DFT results

crystal  system  functional  remark  log10 of the net rate per site in s⁻¹ at 150 °C, ignoring competing reactions  log10 of the net rate per site in s⁻¹ at 250 °C, ignoring competing reactions  log10 of the net rate per site in s⁻¹ at 350 °C, ignoring competing reactions
amorphous SiO2 surface with an OH density of 4.1 nm⁻²  reaction [C4H9O3P]H* + HfI4 → [C4H9O3P]HfI3* + HI at a full inhibitor layer of butylphosphonic acid (bound by BuPO3H2 + OH* → PC4H10O3* + H2O; 3.4 per nm²), at a gas pressure of 10 Pa, in a 1.45 nm² simulation cell  transition-state theory on rev-vdW-DF2//r²SCAN+rVV10  not checked against measurements; a chelated product may be lower; one patch of a glass that a learned potential made; the slab has a lower form; with estimated vibrations  4.0  3.9  3.9